Simulation summary

Task: estimate the optB88-vdW//r2SCAN+rVV10 result for the reaction [C6H4N3]* + Ru(EtCp)2 → EtCp* + [C6H4N3]Ru(EtCp) (Ru(EtCp)2 = bis(ethylcyclopentadienyl)ruthenium) at a full inhibitor layer of benzotriazole (bound by benzotriazole + NH2* → C6H4N3* + NH3; 3.4 per nm²), less one molecule per cell, on amorphous Si3N4, surface groups: 4.3 NH2/nm² + 4.3 NH/nm² (1.16 nm² of surface per supercell) (remark: not checked against measurements; from a constrained structure, not a true saddle; its edge-sharing tetrahedra may be unusually reactive; one patch of a glass that a learned potential made; the slab has a lower form).
Answer: transition-state energy (relative to the separated reactants) 4.01 eV and activation barrier (from the adsorbed state) 5.39 eV